Simulation summary

With DFT-PBEsol, we obtain for Zn$_2$Mn$_2$N [P4/mmm, No. 123] a formation energy from the elements of 0.31 eV atom⁻¹.